Calculated properties

HSE06 predicts that Pd_Pt in Pt2Ba in #227 (1 in every 16 substituted) has a substitution energy of 0.2 eV.
PBEsol predicts that Au substituting for Ni in Ag3Cu2NiSn2 in P-4m2 (1 in 4) has a substitution energy of -0.2 eV.
r2SCAN gives Si_Bi in BiLuBa2O6 in #12 (1 in every 4 substituted) a substitution energy of -2.9 eV.
WC predicts that W_Mg in magnesium metagermanate ilmenite (1 in every 8 substituted) (remark: doubtful: it includes the strain energy of another functional's geometry) has a substitution energy of 7.1 eV.
r2SCAN+rVV10 predicts that Fe_Ru in RuCoSr3O6 in #167 (1 in every 4 substituted) has a substitution energy of -0.9 eV.
PBEsol gives As substituting for Ge (next to 2 Ge and 2 Si) in SiGe in R3 (1 in 16) a substitution energy of 0.1 eV.
r2SCAN predicts that Cr_Mo in Al4CuMo in #123 (1 in every 4 substituted) has a substitution energy of 0.1 eV.
HSE06 predicts that Mn substituting for Si in orthorhombic MgSiN2 in Pna21 (1 in 8) has a substitution energy of 4.5 eV.
r2SCAN+rVV10 predicts that Ta substituting for Mo in WMoSi2 in P4mm (1 in 8) has a substitution energy of 0.1 eV.
HSE06 predicts that V substituting for Ti (site 3 of 3) in TiWCN in P3 (1 in 9) has a substitution energy of 0.5 eV.
HSE06 predicts that Ge_Al (next to 8 Ni) in Al4CuNi3 in #47 (1 in every 16 substituted) has a substitution energy of 1.1 eV.
PET-OMat-S (machine-learned potential) predicts that Si_P (site 2 of 5) in In6P5As in #6 (1 in every 10 substituted) has a substitution energy of 1.5 eV.
PBEsol gives W_V in VTiZr2C4 in #160 (1 in every 4 substituted) a substitution energy of 0.3 eV.
r2SCAN predicts that Cu_Ru in Ga2Ru2YB in #123 (1 in every 8 substituted) has a substitution energy of 1.6 eV.
r2SCAN+SOC predicts that Al_Hg (next to 4 Te) in Zn5Hg2Se2Te5 in #1 (1 in every 4 substituted) (remark: doubtful: it includes the strain energy of another functional's geometry) has a substitution energy of 0.3 eV.
N12 predicts that Cr substituting for Mo (next to 6 Se) in a sheet of NbMo2Se4Te2 (1 in 6) (remark: doubtful: it includes the strain energy of another functional's geometry) has a substitution energy of 0.8 eV.
r2SCAN+SOC predicts that Ta_Zr in WZr2Ge2 in #127 (1 in every 12 substituted) (remark: doubtful: it includes the strain energy of another functional's geometry) has a substitution energy of 1.3 eV.
r2SCAN gives In_Al (next to 1 N) in Al8C3N4 in #166 (1 in every 24 substituted) a substitution energy of 2.9 eV.
vdW-DF3-opt2 gives Te substituting for Se in GeSe2 in I-42d (1 in 32) (remark: doubtful: it includes the strain energy of another functional's geometry) a substitution energy of 0.5 eV.
MACE-MPA-0 (machine-learned potential) gives Si_B in AgBa2B2O6 in #12 (1 in every 6 substituted) a substitution energy of -0.3 eV.
HSE06 gives Ni_Cu (14-fold site) in In2Cu17 in #166 (1 in every 34 substituted) (remark: doubtful: this method may have relaxed the cell to another structure than the given one) a substitution energy of 0.1 eV.
PET-OMat-S (machine-learned potential) predicts that Sb_Co (6-fold site) in Co7Hf4Ge6 in #229 (1 in every 14 substituted) has a substitution energy of 3.9 eV.
vdW-DF-C09 predicts that Pb_Sc in AlGa2ScN4 in #6 (1 in every 4 substituted) (remark: doubtful: it includes the strain energy of another functional's geometry) has a substitution energy of 6.4 eV.
r2SCAN predicts that Li_Zn in ZnSr4 in #139 (1 in every 5 substituted) has a substitution energy of 0.4 eV.